First-principles data

crystal & space group & case & theory & remark & result & measured \\
\hline
IrCoZn2 & P4/mmm & - & MACE-MPA-0 (machine-learned potential) & doubtful: it relaxed to a cell whose proportions differ from the given one's by over 8% & shear modulus (Hill average) 69.80 GPa; Young's modulus (Hill average) 183.8 GPa; elastic constant C11 215.9 GPa; elastic constant C12 142.4 GPa; elastic constant C13 144.4 GPa; elastic constant C33 207.5 GPa & - \\
Ba4RhAu & C2/m, No. 12 & - & MACE-MPA-0 (machine-learned potential) & - & shear modulus (Hill average) 5.78 GPa; Young's modulus (Hill average) 14.71 GPa; Poisson's ratio (Hill average) 0.272; longitudinal speed of sound in a polycrystal 1.946 km/s; transverse speed of sound in a polycrystal 1.089 km/s; elastic Debye temperature 99.15 K & - \\
BaGeF & R-3m, No. 166 & - & PET-MAD-S 1.6 (machine-learned potential) & - & shear modulus (Hill average) 32.24 GPa; Young's modulus (Hill average) 80.21 GPa; Poisson's ratio (Hill average) 0.244; longitudinal speed of sound in a polycrystal 4.228 km/s; transverse speed of sound in a polycrystal 2.461 km/s; elastic Debye temperature 282.6 K & - \\
InAlPSb & P-4m2, No. 115 & keeping the GaAlPSb lattice & PET-OMAD-S (machine-learned potential) & - & shear modulus (Hill average) 21.14 GPa; Young's modulus (Hill average) 58.93 GPa; elastic constant C11 133.8 GPa; elastic constant C12 62.27 GPa; elastic constant C13 81.72 GPa; elastic constant C33 110.8 GPa & - \\
Se & P21 & - & rev-vdW-DF2 & - & shear modulus (Hill average) 11.00 GPa; Young's modulus (Hill average) 26.41 GPa; Poisson's ratio (Hill average) 0.201 & Se (P3121): shear modulus 9 GPa; Se (amorphous): Young's modulus 10.3 GPa (293 K), Poisson's ratio 0.327 (derived from measured elastic constants) \\
In5Al2N3As4 & R3m, No. 160 & - & PET-OMAD-S (machine-learned potential) & - & shear modulus (Hill average) 31.09 GPa; Young's modulus (Hill average) 82.26 GPa; elastic constant C11 121.0 GPa; elastic constant C12 56.09 GPa; elastic constant C13 47.57 GPa; elastic constant C33 154.8 GPa & - \\
ordered AlP0.5As0.5 & R-3m, No. 166 & - & GFN1-xTB (tight binding) & - & shear modulus (Hill average) 22.62 GPa; Young's modulus (Hill average) 59.53 GPa; elastic constant C11 78.39 GPa; elastic constant C12 34.23 GPa; elastic constant C13 34.04 GPa; elastic constant C33 137.2 GPa & - \\
Pd3V2S8 & P-3m1 & - & PET-OMat-S+D3(BJ) (machine-learned potential) & - & shear modulus (Hill average) 9.72 GPa; Young's modulus (Hill average) 26.09 GPa; elastic constant C11 38.39 GPa; elastic constant C12 21.87 GPa; elastic constant C13 17.86 GPa; elastic constant C33 58.36 GPa & - \\
CaCu2SiSe3Te & Ama2, No. 40 & - & PET-MAD-S 1.6 (machine-learned potential) & - & shear modulus (Hill average) 16.37 GPa; Young's modulus (Hill average) 44.27 GPa; highest zone-centre vibration of the computed cell 409.7 cm⁻¹; energy relative to the Cm order with 54% unlike pairs 9.522 meV/atom; Poisson's ratio (Hill average) 0.352; longitudinal speed of sound in a polycrystal 3.873 km/s & - \\
CdIn2GeAs4 & I-42m & - & MACE-MPA-0 (machine-learned potential) & - & shear modulus (Hill average) 20.14 GPa; Young's modulus (Hill average) 53.53 GPa; elastic constant C11 71.14 GPa; elastic constant C12 45.55 GPa; elastic constant C13 43.89 GPa; elastic constant C33 62.55 GPa & - \\
TaCuGa2 & P4/mmm, No. 123 & - & PET-OMat-S (machine-learned potential) & - & shear modulus (Hill average) 71.15 GPa; Young's modulus (Hill average) 181.6 GPa; elastic constant C11 215.1 GPa; elastic constant C12 96.53 GPa; elastic constant C13 89.76 GPa; elastic constant C33 236.3 GPa & - \\
Sc2InP & R-3m, No. 166 & - & MACE-MPA-0 (machine-learned potential) & - & shear modulus (Hill average) 41.67 GPa; Young's modulus (Hill average) 103.7 GPa; elastic constant C11 124.3 GPa; elastic constant C12 34.05 GPa; elastic constant C13 40.73 GPa; elastic constant C33 128.7 GPa & - \\